{"formula": "GdGe39PSe32S7", "sg": "#1", "xc": "DFT (r2SCAN)", "atomic volume [Å³/atom]": 25}
{"formula": "Hg3Zn2Be5Te10", "sg": "I-42d", "xc": "DFT (r2SCAN)", "atomic volume [Å³/atom]": 27}